Computed values

1. vacuum-separated ZrO2 (-111) slab containing 5 cation layers and constructed from the monoclinic structure (space group P21/c), 1 NH3 adsorbed on each surface per 44 Å² cell: r2SCAN on r2SCAN+rVV10 geometries (remark: not checked against measurements; sensitive to the arrangement of H) absolute value of the vacuum-level discontinuity across the film 0.00 eV
2. a free-standing (110) film of 8 cation layers cut from monoclinic (P21/c) HfO2, with 1 HF taken up on each face per 38 Å² cell: r2SCAN on r2SCAN+rVV10 geometries (remark: not checked against measurements; sensitive to the arrangement of H) absolute value of the vacuum-level discontinuity across the film 0.00 eV
3. freestanding (110)-oriented Hf0.5Zr0.5O2 thin film 8 cation layers thick, cut from the ferroelectric orthorhombic Pca2_1 phase, polarization along the c axis, alternating Hf/Zr layers, coverage of 4 H2O per 37 Å² on each surface: PBEsol on r2SCAN+rVV10 geometries (remark: not checked against measurements; some molecules are loosely bound and turn easily; sensitive to the arrangement of H) absolute value of the vacuum-level discontinuity across the film 0.00 eV
4. unsupported 6-cation-layer slab model of the (11-20) surface of α-Al2O3 (corundum, R-3c), indexed with a = 4.8 Å, b = 4.8 Å, c = 13.0 Å, coverage of 4 H2O per 36 Å² on each surface: r2SCAN+rVV10 (remark: not checked against measurements; some molecules are loosely bound and turn easily; sensitive to the arrangement of H) absolute value of the vacuum-level discontinuity across the film 0.52 eV, IP − IP_bare (each from the bulk valence band edge and averaged over both faces) -2.25 eV
5. freestanding Ga2O3 membrane with (-201) faces and 6 cation layers, taken from the β polymorph (C2/m), hkl for a 12.2 × 3.0 × 5.8 Å cell, 2×1 in-plane cell, +6 H2O per face per 45 Å²: PBEsol on r2SCAN+rVV10 geometries (remark: not checked against measurements; some molecules are loosely bound and turn easily; sensitive to the arrangement of H) absolute value of the vacuum-level discontinuity across the film 0.01 eV
6. freestanding anatase-phase (I41/amd) TiO2 nanosheet with (100) faces and 8 cation layers, (2×1) cell, 2 H2O(ads)/72 Å² on each side: PBEsol on r2SCAN+rVV10 geometries (remark: not checked against measurements; sensitive to the arrangement of H) absolute value of the vacuum-level discontinuity across the film 0.01 eV
7. c-CeO2(100) (fluorite, Fm-3m, free-standing slab, 6 cation layers), 3 H2O adsorbed on each surface per 29 Å² cell: r2SCAN on r2SCAN+rVV10 geometries (remark: not checked against measurements; some molecules are loosely bound and turn easily; sensitive to the arrangement of H) absolute value of the vacuum-level discontinuity across the film 0.28 eV